DFT results

DFT-r2SCAN predicts that Mg2AgGaS4 (I-42m) has a static dielectric constant of 7.3.

DFT-PBEsol gives Ac1 K1 Se1 Te1 (R3m) a static dielectric constant of 12.2.